Simulation summary

Mg2CoSn in P63/mmc, (0001) face, 8.6 Å film
functional: r²SCAN
γ_surf: 0.9 J m⁻²

VNiGe in P21/m, (001) face, 13.4 Å film
functional: PBEsol
γ_surf: 2.6 J m⁻²

MgPdAu6 in I4/mmm, (100) face, 6.0 Å film
functional: PBEsol
γ_surf: 1.3 J m⁻²

PdNiIn3 in P-3m1, (10-10) face, 11.5 Å film
functional: HSEsol
remark: doubtful: it includes the strain energy of another functional's geometry
γ_surf: 1.4 J m⁻²